When the (100) facet of GaRh2CaGe (I4mm, tetragonal) (6.2 Å thick) is calculated with GGA-PBEsol, the surface energy is 1.64 J/m².